{"compound": "BN3Ti4", "space_group": "R-3m", "method": "HSE06 hybrid DFT", "remark": "doubtful: it includes the strain energy of another functional's geometry", "formation energy [eV per atom]": -1.5}
{"compound": "PbS2TiZr", "space_group": "Cmcm", "method": "SevenNet-l3i5 (machine-learned potential)", "formation energy [eV per atom]": -0.8}
{"compound": "Ta3Sn2PbSe6", "space_group": "P-62m", "method": "DFT-LDA", "remark": "doubtful: it includes the strain energy of another functional's geometry", "formation energy [eV per atom]": -0.7}
{"compound": "BiBr2Ca4P", "space_group": "P2/m", "method": "SevenNet-0+D3(BJ) (machine-learned potential)", "formation energy [eV per atom]": -1.5}
{"compound": "AlNNb2", "space_group": "P6_3/mmc", "method": "PET-OMat-S (machine-learned potential)", "formation energy [eV per atom]": -0.7}
{"compound": "CsI4In2Tl", "space_group": "P2/m", "method": "DFT-LDA", "remark": "doubtful: it includes the strain energy of another functional's geometry", "formation energy [eV per atom]": -0.9}
{"compound": "SSe3Sn6Te2", "space_group": "Pmm2", "method": "HSE06 hybrid DFT", "remark": "doubtful: it includes the strain energy of another functional's geometry", "formation energy [eV per atom]": -0.3}
{"compound": "AsMg2Na4Sb3Zn2", "space_group": "Fmm2", "method": "r2SCAN meta-GGA", "formation energy [eV per atom]": -0.5}
{"compound": "BeSe (beryllium selenide)", "space_group": "P-3m1", "method": "PET-MAD-S 1.6+D3(BJ) (machine-learned potential)", "formation energy [eV per atom]": -0.8}
{"compound": "Y2NiMg", "space_group": "P4/mmm", "method": "HSE06 hybrid DFT", "remark": "doubtful: it includes the strain energy of another functional's geometry", "formation energy [eV per atom]": -0.2}
{"compound": "Ba2MgO2I2", "space_group": "I4/mmm", "method": "r2SCAN meta-GGA", "formation energy [eV per atom]": -2.5}
{"compound": "VHfS4", "space_group": "P-6m2", "method": "DFT-LDA", "remark": "doubtful: it includes the strain energy of another functional's geometry", "formation energy [eV per atom]": -1.2}
{"compound": "CNNbZr", "space_group": "R3m", "method": "r2SCAN meta-GGA", "formation energy [eV per atom]": -1.3}
{"compound": "Ag2Ca3Zn", "space_group": "Cmmm", "method": "LAK", "remark": "doubtful: it includes the strain energy of another functional's geometry", "formation energy [eV per atom]": -0.2}
{"compound": "GeLi2S4Sn", "space_group": "I-42m", "method": "OFR2", "formation energy [eV per atom]": -0.8}
{"compound": "ordered In0.5Ga0.5S", "space_group": "I4/mcm", "method": "HSE06 hybrid DFT", "formation energy [eV per atom]": -0.7}